First-principles data

Calculations on a ScTi2Ru3(01-12) slab in P-3m1 with r2SCAN yield a γ_surf of 2.57 J/m2.
With r²SCAN+rVV10, we obtain for a Pt3Ge2Te(010) slab in Pnma a γ_surf of 0.80 J/m2.